First-principles data

When Sc replacing Al next to Li replacing Al (Sc_Al–Li_Al) in 2H-aluminum nitride (charge +1, spin 3/2, about Cs symmetry, nucleus: Al with 4 N at 1.87 to 1.89 Å, 5.1 Å from the atom with the most spin, mean of 2 alike) is calculated with DD-PBE0 on HSE06 geometries, the aluminum-27 nuclear quadrupole coupling eQV_zz/h is 3.73 MHz and the site spin magnetisation (Voronoi-cell integration) is -0.004 electrons.
We ran HSE06 hybrid DFT on Ir replacing Al (Ir_Al) in α-alumina (charge +3, spin 3/2, about C3 symmetry, nucleus: Al with 6 O at 1.78 to 2.15 Å, 2.79 Å from the atom with the most spin) and found that its aluminum-27 nuclear quadrupole coupling eQV_zz/h is 12.9 MHz, its EFG asymmetry parameter η is 0.00, its site spin magnetisation (Voronoi-cell integration) is 0.001 electrons, its l = 0 projected spin population in the atom's PAW sphere is -0.001 electrons and its d-orbital spin population in the atom's PAW sphere is 0.001 electrons.